Within PBEsol, Lu₄Ir₂AgAuC₂ (I4/mmm, No. 139) ([100], [001] shear strain component = +1.12%) (remark: without LO-TO splitting) is found to have a highest optical phonon frequency at Γ of 1006 cm⁻¹.
Within PBEsol, Ga2Al2PSb3 (Pmm2) is found to have an E_f of -0.18 eV atom⁻¹.